Simulation summary

Calculations on AlInSbBi in Pmm2, orthorhombic ((010) plane strained biaxially by -2.4%, remaining dimensions unchanged) with PBEsol (remark: without LO-TO splitting) yield a highest zone-center phonon frequency of 306 cm-1. With BEEF-vdW, we obtain for In2Al2SbAs3 in P-4m2 (remark: without LO-TO splitting) a highest zone-center phonon frequency of 338 cm-1. Calculations on the rubidium lutetium gallium bromide Rb2LuGaBr6 in R-3, rhombohedral with WC (remark: without LO-TO splitting) yield a highest zone-center phonon frequency of 174 cm-1. With PBEsol, we obtain for GeTiO4 in Cmmm (remark: without LO-TO splitting) a highest zone-center phonon frequency of 808 cm-1. With r2SCAN, we obtain for NaAg2YCl6 in R-3 (remark: without LO-TO splitting) a highest zone-center phonon frequency of 259 cm-1. Calculations on In2PdClBr3 in Amm2, orthorhombic with SevenNet-0 (machine-learned potential) (remark: without LO-TO splitting) yield a highest zone-center phonon frequency of 268 cm-1. With HSE06, we obtain for BaZn2Ni intermetallic in R-3m, rhombohedral (remark: without LO-TO splitting) a highest zone-center phonon frequency of 185 cm-1. Calculations on the scandium aluminum nitride ScAl2N3 in Cmc21, orthorhombic with r2SCAN (remark: without LO-TO splitting) yield a highest zone-center phonon frequency of 797 cm-1. Calculations on the cadmium tin bismuth antimonide CdSnBiSb in I212121, orthorhombic with r2SCAN (remark: without LO-TO splitting) yield a highest zone-center phonon frequency of 172 cm-1. Calculations on ordered Ge1.5Si1.5C in Pmm2, orthorhombic (under 6 GPa pressure) with HSE06 (remark: without LO-TO splitting) yield a highest zone-center phonon frequency of 685 cm-1. With MACE-MPA-0+D3(BJ) (machine-learned potential), we obtain for SrO4Br2 in Ccce, orthorhombic (remark: without LO-TO splitting) a highest zone-center phonon frequency of 701 cm-1. With SevenNet-l3i5 (machine-learned potential), we obtain for Zr2CAs in P63/mmc, hexagonal (remark: without LO-TO splitting) a highest zone-center phonon frequency of 549 cm-1. With GFN1-xTB (tight binding), we obtain for Sn6SiC in P3m1, trigonal ((0001) biaxial strain, ε = +1.5%) (remark: without LO-TO splitting) a highest zone-center phonon frequency of 535 cm-1. With optPBE-vdW, we obtain for GaCl2I in C2/m, monoclinic (remark: without LO-TO splitting) a highest zone-center phonon frequency of 386 cm-1. With PBEsol, we obtain for PtPd2Al intermetallic in P4/mmm, tetragonal (remark: without LO-TO splitting) a highest zone-center phonon frequency of 240 cm-1. Calculations on GeAs2Te4 in R-3m, rhombohedral ((0001) biaxial strain, ε = +1.2%) with rVV10 (remark: without LO-TO splitting) yield a highest zone-center phonon frequency of 174 cm-1.